Compound  Symmetry  System  Functional  Remark  Quadrupolar coupling constant χ of oxygen-17 [MHz]
monoclinic hafnium(IV) oxide  P21/c  scandium substituting for hafnium, charge 0, spin 1/2, about C1 symmetry, nucleus: O with 3 Hf at 2.04 to 2.19 Å, 2.7 Å from the atom with the most spin  PBEsol on HSE06 geometries  a lower, rearranged state exists; the sign means little, as η is near 1  -1.39